According to PBEsol+SOC, Mg₂Co₂Ga intermetallic (Immm) has a magnetic moment of 0.21 μB/atom.